Within r2SCAN meta-GGA, Co2Cu4AgAl (space group Pmm2, No. 25) is found to have an energy of formation of 0.06 eV/atom.
Na2CdTiO4 (space group I-4, No. 82) was studied in MACE-MPA-0 (machine-learned potential), where its energy of formation equals -2.20 eV/atom.
Within PET-OMat-S (machine-learned potential), MnNi5Zn6 (space group Immm, No. 71) is found to have an energy of formation of -0.20 eV/atom.
Within DFT (PBEsol), YRu4As10P2 (space group P1, No. 1) is found to have an energy of formation of -0.49 eV/atom.